compound & system & method & shortest Re–Mo distance d$_{min}$ [angstrom] & deformation energy of the sheet [eV] \\
\hline
one Re atom on substrate-free monolayer 1H-MoS$_{2}$ with an isolated O_S point defect in the top S sublayer & at the highest point of the minimum-energy path through the sheet & r2SCAN+rVV10 & 2.33 & 7.42 \\